{"compound": "P21/c Ca3WO6(10-1) on F-43m CdTe(110)", "method": "r2SCAN+rVV10 with HSE06 band edges", "hole barrier from Ca3WO6 into CdTe [eV]": -2.61, "electron barrier from CdTe into Ca3WO6 [eV]": 0.714}